| Compound | Space group | System | Functional | Remark | Result |
|---|---|---|---|---|---|
| trigonal LaPbSbO6 | P312 | under 10 GPa pressure | DD-r2SCANH | - | computed energy band gap 5.0 eV |
| 2H-ScCuO2 | P6_3/mmc | - | DFT-PBEsol | without LO-TO splitting | highest-frequency Γ mode without LO–TO splitting 740 cm-1 |
| KLaGe2O6 | Imm2 | - | MACE-MPA-0 (machine-learned potential) | - | V/N 11 Å3/atom |
| PtAl | P2/m | - | DFT-r2SCAN | - | V/N 14 Å3/atom |
| tetragonal ZrCoNiSi2 | I-4m2 | uniaxially strained by -1% along [001] | AM05 | - | DOS near EF (about ±0.2 eV) 0.747 states/eV per atom; spin polarization ratio near the Fermi energy 7.53 %; largest single-site spin moment (m_max) 0.265 Bohr magnetons; E(ε) − E(0) 0.673 meV/atom; uniaxial stress σ (positive in tension) -1.735 GPa |
| MgCdZn2Te2Se2 | C2 | - | PBEsol+D3(BJ) | doubtful: it includes the strain energy of another functional's geometry | ΔHf -0.5 eV per atom |
| GeClI | Pnma | - | r2SCAN+rVV10 | - | computed energy band gap 2.7 eV |
| tetragonal BaAuGa2Si | I4mm | - | DFT-r2SCAN | - | ΔHf -0.5 eV per atom |